Task: estimate the r2SCAN meta-GGA result for InAlGa4N6 (R3).
Answer: hole effective mass (harmonic mean over directions) 0.465 m_0, shear modulus (VRH average) 103.5 GPa, Young's modulus E in the Hill approximation 262.2 GPa, C11 340.3 GPa and C12 130.4 GPa

Task: estimate the mBJ result for ordered Sn0.25Ge0.75O2 (C2/m).
Answer: hole effective mass (harmonic mean over directions) 1.696 m_0

Task: estimate the DFT-LDA result for MoSe2 (P-6m2) (at 2 gigapascals).
Answer: hole effective mass (harmonic mean over directions) 1.062 m_0
Experimentally, MoSe2 (phase not stated) has a hole mass of 0.67 m_e (monolayer, spin-resolved, lighter of two spin-split valence bands).

Task: estimate the DFT-LDA result for ordered Cd0.2Hg0.2Zn0.6Te (R3m).
Answer: hole effective mass (harmonic mean over directions) 0.128 m_0

Q: What does r²SCAN+D3(BJ) give for Bi4As2Te3 (P-3m1)?
A: The hole effective mass (harmonic mean over directions) is 0.120 m_0.

Task: estimate the GGA-PBEsol result for a 2D sheet of PbI2 (biaxially strained in plane by -1%).
Answer: hole effective mass (harmonic mean over directions) 1.073 m_0, strain energy per atom 0.740 meV/atom and mean in-plane 2D stress (positive = tensile) -0.196 N/m

Q: What does GGA-PBEsol give for ordered Zn0.75Cd0.25SiAs1.5Sb0.5 (P1)?
A: The hole effective mass (harmonic mean over directions) is 0.123 m_0.

Q: What does TASK give for C22H14N2 (P2_1/c) (remark: doubtful)?
A: The hole effective mass (harmonic mean over directions) is 3.235 m_0.

Q: What does r2SCAN meta-GGA give for ScPb2TaO6 (P4/mmm) (remark: doubtful)?
A: The hole effective mass (harmonic mean over directions) is 0.520 m_0.

Task: estimate the rVV10 result for C3H7PO2 (P-1) (at 1 gigapascals).
Answer: hole effective mass (harmonic mean over directions) 2.038 m_0

Task: estimate the r²SCAN+D3(BJ) result for C34H16 (P21/c) (-2.25% biaxial strain in the (001) plane, other dimensions held).
Answer: hole effective mass (harmonic mean over directions) 2.229 m_0

Q: What does GGA-PBEsol give for In3Sc4N7 (I4/mmm) ((001)-plane biaxial strain: -0.5%)?
A: The hole effective mass (harmonic mean over directions) is 0.478 m_0, the strain energy per atom is 0.761 meV/atom and the average in-plane stress (tensile positive) is -1.910 GPa.

Task: estimate the r2SCAN meta-GGA result for Y2SrSe4 (P2/m).
Answer: hole effective mass (harmonic mean over directions) 0.585 m_0, shear modulus (VRH average) 28.16 GPa, Young's modulus E in the Hill approximation 69.33 GPa, Poisson's ratio (Voigt–Reuss–Hill average) 0.231 and longitudinal sound velocity vl (polycrystalline) 4.214 km/s

Q: What does r²SCAN+rVV10 give for Mg3Be2Se2Te3 (R3m) (+2% equibiaxial strain in (0001), other strain components zero)?
A: The hole effective mass (harmonic mean over directions) is 0.501 m_0, the strain energy per atom is 6.691 meV/atom and the average in-plane stress (tensile positive) is 2.009 GPa.

Q: What does r2SCAN meta-GGA give for RaP2O6 (P-31m) (remark: doubtful)?
A: The hole effective mass (harmonic mean over directions) is 2.819 m_0.

Q: What does MS1 give for Al5InP2As4 (P3m1)?
A: The hole effective mass (harmonic mean over directions) is 0.289 m_0.

Q: What does HLE17 give for MgBeHg2Te4 (P3m1)?
A: The hole effective mass (harmonic mean over directions) is 0.243 m_0.

Task: estimate the r2SCAN meta-GGA result for ordered Al0.6In0.4N (Immm) (lattice fixed to that of Sc3In2N5).
Answer: hole effective mass (harmonic mean over directions) 0.638 m_0

Task: estimate the optB88-vdW result for C9H11ClN2O (P-1) (at 0.5 gigapascals) (remark: doubtful).
Answer: hole effective mass (harmonic mean over directions) 1.853 m_0

Q: What does r2SCAN meta-GGA give for C7H11NO5 (P-1) (-1% uniaxial deformation along [010]) (remark: doubtful)?
A: The hole effective mass (harmonic mean over directions) is 6.025 m_0.

Task: estimate the r2SCAN meta-GGA result for ordered Al0.625Ga0.375N (C222) (under uniaxial strain of +1.5% in the [100] direction, other dimensions fixed) (remark: doubtful).
Answer: hole effective mass (harmonic mean over directions) 0.776 m_0

Q: What does r2SCAN meta-GGA give for HgCu2SiS4 (I-42m) (at 6 gigapascals)?
A: The hole effective mass (harmonic mean over directions) is 0.562 m_0.

Task: estimate the N12 result for C16H10ZnN4O2 (P-1).
Answer: hole effective mass (harmonic mean over directions) 2.864 m_0

Task: estimate the r2SCAN meta-GGA result for Li2CsI3 (P-4m2) (remark: doubtful).
Answer: hole effective mass (harmonic mean over directions) 1.548 m_0

Q: What does r²SCAN+rVV10 give for SrAsH (R3m) ((0001)-plane biaxial strain: +1.5%)?
A: The hole effective mass (harmonic mean over directions) is 0.285 m_0, the median of the optical transition energies is 4.535 eV, the strain energy per atom is 2.202 meV/atom and the average in-plane stress (tensile positive) is 1.098 GPa.

Q: What does r²SCAN+D3(BJ) give for C8H6Te2 (P2_1/c) (remark: doubtful)?
A: The hole effective mass (harmonic mean over directions) is 1.447 m_0.

Q: What does GLLB-SC give for BaSrHgP2 (Cmc21)?
A: The hole effective mass (harmonic mean over directions) is 0.327 m_0.

Task: estimate the r²SCAN+D3(BJ) result for MoW2S4Te2 (Cm) (under uniaxial strain of +2% in the [010] direction, other dimensions fixed).
Answer: hole effective mass (harmonic mean over directions) 0.798 m_0, strain energy per atom 4.720 meV/atom and longitudinal stress in uniaxial tension (+) or compression (−) 3.754 GPa

Q: What does vdW-DF give for CS2 (P4_2/mnm) (+2.25% equibiaxial strain in (001), other strain components zero) (remark: doubtful)?
A: The hole effective mass (harmonic mean over directions) is 1.117 m_0.

Q: What does MGGAC give for ZrSiS4 (I4_1/a)?
A: The hole effective mass (harmonic mean over directions) is 0.622 m_0.

Task: estimate the HSE12 result for ScO2 (C2/m) ((001)-plane biaxial strain: -1.2%) (remark: doubtful).
Answer: hole effective mass (harmonic mean over directions) 2.264 m_0

Task: estimate the MS2 result for HgPbCs2Cl6 (Fm-3m) (-2.4% uniaxial deformation along [111]).
Answer: hole effective mass (harmonic mean over directions) 0.481 m_0